Calculated properties

Task: estimate the r2SCAN+rVV10 result for MnNiV2O7 in C2, #5 (-3% uniaxial strain along [001]) (remark: not the ground state).
Answer: maximum local spin moment 4.165 μ_B

Q: What does GGA-PBEsol give for MgV2P2O10 in C2/m (+1% uniaxial strain along [010])?
A: The maximum local spin moment is 0.674 μ_B, the strain energy is 0.901 meV/atom and the stress along the uniaxial loading direction (positive for tension) is 2.564 GPa.

Task: estimate the LDA+U result for TlCrF6 in R-3, #148.
Answer: maximum local spin moment 2.781 μ_B

Q: What does HSE give for Ba3Mn2O3S4 in P6_3, #173 (on the lattice of Ba3V2O3S4)?
A: The maximum local spin moment is 4.107 μ_B.